First-principles data

orthorhombic Co₂CuAg₃Al₄ (space group Amm2, orthorhombic) by GGA-PBEsol (remark: doubtful: the cell and its end members may not have kept one structure) → energy of mixing ΔE_mix (reference states: CoCu₂Al₂ and CoAg₂Al₂, both in space group I4/mmm) 14.68 meV/atom